When K3Y4Te8 (#12) is calculated with r2SCAN+rVV10, the net magnetic moment μ is 0.00 μ_B/atom.

When fcc In is calculated with r2SCAN+rVV10, the net magnetic moment μ is 0.00 μ_B/atom.